Simulation summary

| crystal | symmetry | system | method | remark | result |
|---|---|---|---|---|---|
| LaHCl2 | R3m | sheet, 2 layers | rVV10 | - | cleavage energy 0.3 J/m2 |
| tetragonal B2 La2 N3 Ni2 Y1 | I4/mmm, No. 139 | S-for-N substitution (next to 1 B), substituted fraction x = 1/15 | HSE06 hybrid DFT | - | density of states within about 0.4 eV of the Fermi level 0.258 states/eV per atom |
| (001) orthorhombic Y-Zn compound YZn₃ surface | Pnma, No. 62 | 9.9 Å thick film | DFT (PBEsol) | - | density of states within about 0.2 eV of the Fermi level 0.685 states/eV per atom |
| (100) tetragonal Ag2 Ge1 Si1 Sr1 surface | I4mm, No. 107 | 8.7 Å thick film | rev-vdW-DF2 | - | work function 4.0 eV |
| (112̄0) trigonal Mo-Ru-Ni compound Mo₂Ru₃Ni surface | P3m1, No. 156 | 8.1 Å thick film | r2SCAN+rVV10 | - | computed band gap 0.0 eV |
| Ti2TaFe | I4/mmm | - | r2SCAN meta-GGA | - | density of states within about 0.4 eV of the Fermi level 1.016 states/eV per atom; spin polarisation near the Fermi level -2.30 %; largest spin moment on one atom 1.399 μB |
| rock-salt MgSe | Fm3̄m, No. 225 | - | DFT (PBEsol) | - | median energy of the optical transitions 5.448 eV |
| (112̄0) rhombohedral Ta-W compound Ta₂W₃ surface | R3̄m, No. 166 | 9.0 Å thick film | r2SCAN+SOC | - | work function 4.8 eV |
| triclinic Lu₄Sc₂IrO₁₂ (lutetium scandium iridium oxide) | P1, No. 1 | - | HISS | - | volume 12 Å³/atom |
| (112̄0) trigonal Zr-Pd-Ni-Al compound Zr₂Pd₃NiAl₂ surface | P3m1, No. 156 | 10.5 Å thick film | HSE06 hybrid DFT | - | density of states within about 0.2 eV of the Fermi level 0.450 states/eV per atom |
| tetragonal Fe-Al compound Fe₂Al | I4/mmm, No. 139 | - | N12 | - | net magnetic moment 1.3 μB/atom |
| tetragonal Sc-Hf-Rh compound Sc₂HfRh₉ | P4/mmm, No. 123 | - | HISS | - | density of states within about 0.4 eV of the Fermi level 0.549 states/eV per atom |
| tetragonal As3 Cu4 Ge1 Sr2 | P4̄m2, No. 115 | neutral As interstitial, 30-atom supercell, referenced to the pure elements | MS-B86bl | doubtful: it includes the strain energy of another functional's geometry | formation energy 3.0 eV |
| FeRh4ZnIn2 | P4/mmm | Sn substituting for In (site 1 of 2), 25% Sn | DFT-LDA | - | density of states within about 0.4 eV of the Fermi level 0.700 states/eV per atom; spin polarisation near the Fermi level -61.99 %; net spin moment of the cell 8.301 μB; largest spin moment on one atom 3.103 μB |
| tetragonal Ag2 Li1 P1 Se4 | I4̄2m, No. 121 | - | r2SCAN meta-GGA | - | onset of strong absorption (10 per μm) 2.041 eV; reflectance at 589 nm 28.00 %; refractive index at 589 nm 3.137; extinction coefficient at 589 nm 0.558; refractive index at 193 nm 1.959; extinction coefficient at 193 nm 1.080 |
| Hf4NO | P21/c | - | SevenNet-0 (machine-learned potential) | - | bulk modulus 148 GPa |
| (001) tetragonal Ni-Al compound Ni₄Al surface | I4/m, No. 87 | 5.3 Å thick film | r2SCAN meta-GGA | - | mean distance to the nearest neighbour 2.425 Å; distance between the film's outermost nuclei 3.612 Å; shortest distance between two atoms 2.414 Å |
| tetragonal TlCuF₃ (thallium copper fluoride) | I4/mcm, No. 140 | (100) face, 8.9 Å thick film | r2SCAN+rVV10+SOC | doubtful: it includes the strain energy of another functional's geometry | surface energy 0.5 J/m2 |
| tetragonal K₂NaNbSe₄ (potassium sodium niobium selenide) | I4̄2m, No. 121 | - | DFT (PBEsol) | - | lowest optical phonon at the zone centre (negative if imaginary) 60.17 cm⁻¹ |
| hexagonal Ta-Ir-Al compound Ta₂IrAl₃ | P6₃/mmc, No. 194 | - | PET-OMat-S (machine-learned potential) | - | elastic constant C44 101.7 GPa; Poisson's ratio (Hill average) 0.276; longitudinal speed of sound in a polycrystal 5.122 km/s; transverse speed of sound in a polycrystal 2.851 km/s; elastic Debye temperature 379.2 K |
| trigonal Pd-In compound Pd₂In₃ | P3̄m1, No. 164 | - | mBEEF | - | density of states within about 0.4 eV of the Fermi level 0.254 states/eV per atom |
| Y5PtAu4 | P4/mmm | (110) surface, 10.0 Å film | r2SCAN meta-GGA | - | mean distance to the nearest neighbour 2.928 Å; distance between the film's outermost nuclei 7.772 Å; shortest distance between two atoms 2.806 Å |
| (010) monoclinic C1 Ge2 Si5 surface | Cm, No. 8 | 3.7 Å thick film | DFT (PBEsol) | - | surface energy 1.0 J/m2 |
| tetragonal W-Co-Cu-Al compound W₄CoCuAl₁₀ | P4/mmm, No. 123 | - | EAM (force field) | - | bulk modulus 123 GPa |